Calculated properties

crystal	system	method	result
MoO2(acac) adsorbed on Mo(321)	acac: acetylacetonate	rev-vdW-DF2	longest C-O bond length within the adsorbate 1.41 Å; C-H bond length within the adsorbate 1.15 Å
Co(CO)4 adsorbed on Si-terminated CoSi2(111) precovered with 3.6 CO per nm²	1.12 nm² cell	rev-vdW-DF2	longest C-O bond length within the adsorbate 1.28 Å